compound; symmetry; case; method; remark; E_b(solute–vacancy), with E_b > 0 for attraction [eV]
OsAl; Pm-3m, no. 221; vacancy-mediated migration of copper, occupying the Al lattice site, associated with a missing Al atom; optB86b-vdW on r2SCAN geometries; "not checked against measurements; in the lowest pair an atom of Os has filled the Al vacancy and left its own site empty"; 0.22
MoP; P-6m2, no. 187; vacancy-mediated migration of cadmium, occupying the P lattice site, associated with a missing P atom; PBEsol on r2SCAN geometries; not checked against measurements; 0.05